When C2H8N4O3 [P2_1/c, monoclinic] (at 1.5 GPa) is calculated with HSE06+D3(BJ), the theoretical direct gap Eg,dir is 7.016 eV. We ran r2SCAN+D3(BJ) on SbScSeTe2 [R3m, rhombohedral] and found that its density ρ is 5.785 g/cm^3, its average distance from each atom to its closest neighbor is 2.873 Å, its cell parameter a is 4.092 Å, its c lattice constant is 29.74 Å and its mean Sc-site bond distance (CN = 6) is 2.843 Å. When Y2O2Te (yttrium oxytelluride) [I4/mmm, tetragonal] is calculated with EV93, the conduction-band effective mass is 1.70 mₑ. We ran r2SCAN+D3(BJ) on C7H9N [C2/c, monoclinic] (at 3 GPa) (remark: doubtful: the cell isn't fully relaxed; without LO-TO splitting) and found that its highest Γ-point phonon frequency is 3186 cm-1. We ran r2SCAN+rVV10 on SnMg4S3Te2 [R3m, rhombohedral] and found that its volume is 22.0 A^3/atom. We ran PET-OMat-S (machine-learned potential) on Pb3PdSr [I4mm, tetragonal] (remark: without LO-TO splitting) and found that its highest Γ-point phonon frequency is 148 cm-1. We ran PBEsol on Mg2Fe2OTe3 [P-4m2, tetragonal] (FM configuration) and found that its cell parameter a is 4.000 Å, its c lattice constant is 11.07 Å, its density ρ is 5.241 g/cm^3 and its average distance from each atom to its closest neighbor is 2.351 Å. We ran PET-OMat-S (machine-learned potential) on V2NbHfN4 [P4/mmm, tetragonal] and found that its lowest zone-center optical phonon frequency (negative if imaginary) is -67.71 cm-1. We ran HSE06 on Al2B2P3As [P3m1, trigonal] and found that its theoretical direct gap Eg,dir is 1.077 eV. When AgIn2Cu3 [Amm2, orthorhombic] is calculated with vdW-DF-C09, the volume is 15.8 A^3/atom. When InZn2Sb2 [I4/mmm, tetragonal] is calculated with r2SCAN, the volume is 25.4 A^3/atom. When Ti2NbSe3Te3 [P3m1] is calculated with LDA, the average DOS within approximately ±0.2 eV of the Fermi level is 0.605 states/eV per atom. When Al2Ru [I4/mmm, tetragonal] is calculated with PBEsol, the formation energy from the elements is -0.66 eV/atom. We ran PBEsol on BaS6 [C2/c, monoclinic] and found that its conduction-band effective mass is 1.01 mₑ. Measurements on Mo2C (phase not stated) find a formation enthalpy of -10.9 kcal/mol, or -0.158 eV/atom (298 K). We ran SG4 on Mo2C (dimolybdenum carbide) [I4/mcm, tetragonal] and found that its formation energy from the elements is 0.12 eV/atom. We ran MACE-MPA-0 (machine-learned potential) on Co7Pd [Imm2] and found that its shear modulus (VRH average) is 88.72 GPa, its Young's modulus (Voigt–Reuss–Hill average) is 230.5 GPa, its νH is 0.299, its aggregate compressional wave velocity VP is 5.762 km/s, its polycrystalline shear wave velocity is 3.085 km/s and its elastic Debye temperature θD is 453.7 K. When Ni2CoMo [P4/mmm, tetragonal] is calculated with PBEsol, the formation energy from the elements is 0.01 eV/atom. When Ti4EuBa3O10 [I4/mmm, tetragonal] is calculated with PBEsol, the net magnetization is 0.35 μB/atom. When Au3Co [Pm-3m, cubic] is calculated with r2SCAN (remark: not the ground state; doubtful), the net magnetization is 0.51 μB/atom. When Hf2Ni2GaBi [P-4m2] is calculated with r2SCAN, the c13 is 78.44 GPa, the c33 is 251.0 GPa, the c44 is 73.37 GPa, the νH is 0.257, the aggregate compressional wave velocity VP is 4.580 km/s and the polycrystalline shear wave velocity is 2.621 km/s. When ZnCo5Fe2 [I4/mmm, tetragonal] is calculated with PBEsol+DMFT, the long-time d-shell moment in the paramagnet (maximum over sites) is 2.313 Bohr magnetons and the maximum short-time (τ = 0) d-shell moment is 2.615 Bohr magnetons. When C3H6O [P2_1/c, monoclinic] is calculated with r2SCAN+D3(BJ) (remark: doubtful), the hole conductivity effective mass (directional harmonic mean) is 6.061 mₑ. When Fe2WCSn [P4/mmm, tetragonal] ((001) biaxial strain, ε = -2%) is calculated with LDA, the average DOS within approximately ±0.2 eV of the Fermi level is 1.115 states/eV per atom, the electron spin polarization in an energy window around EF is -49.55 % and the maximum local spin moment is 0.647 Bohr magnetons. When a nanosheet of Re2S2SeTe is calculated with TASK, the average DOS within approximately ±0.2 eV of the Fermi level is 0.308 states/eV per atom.